With DFT-PBE, we obtain for RbHSO4 (P21/c) (remark: doubtful: it includes the strain energy of another functional's geometry) a heat of formation of -1.52 eV/atom. Experimentally, it has a formation enthalpy of -1145.2 kJ/mol (298 K).
Calculations on ZnMg₂O₃ (P-3m1) (biaxially strained by -2.4% in the (0001) plane, cell otherwise fixed) with DFT-PBEsol (remark: without LO-TO splitting) yield a highest Γ-point phonon frequency of 651 cm-1.
With DFT-PBE, we obtain for Pt₂LaSi₂ (I4/mmm) a mass density of 10.49 g cm⁻³, a nearest-neighbor distance averaged over all atoms of 2.640 Å, a lattice constant a of 4.309 Å, a unit-cell edge length c of 9.979 Å and an average distance from the Pt site to its 4 nearest neighbors of 2.498 Å.
With DFT (LDA), we obtain for mercury(I) oxide (Pn-3m) (under an applied pressure of 2 GPa) a mean atomic volume of 20.9 A^3/atom.
Calculations on TaNb4N5 (C2/m) (at 5 GPa) with DFT (r2SCAN) yield a density of states within about 0.2 eV of the Fermi energy of 0.340 states/eV per atom.
Calculations on BaLiAs (P-6m2) with PW91 yield a mean atomic volume of 27.2 A^3/atom.
Calculations on Al2PAs (P-4m2) (+3.6% shear strain between [100] and [001]) with DFT-PBE yield a strain-induced change in total energy of 4.987 meV atom⁻¹ and a shear component of the stress tensor of 2.005 GPa.
Calculations on In2GaAsSb2 (P3m1) with DFT (LDA) yield an incompressibility of 53 GPa.